First-principles data

At the PBEsol on HSE06 geometries level, the B–As complex (B(Ga)–As(Ga)) in cubic GaAs (charge +1, spin 1/2, about Cs symmetry, nucleus: As with 3 Ga at 2.46 to 2.47 Å and 1 As at 2.57 Å, 4.5 Å from the atom with the most spin) (remark: the isotropic part lacks core polarization; in a test radical the isotropic part was over 25% off the all-electron value) shows an A_iso(⁷⁵As) of 185 MHz and an axial component T of the As-75 hyperfine tensor (A∥ = a_iso + 2T) of 58.7 MHz.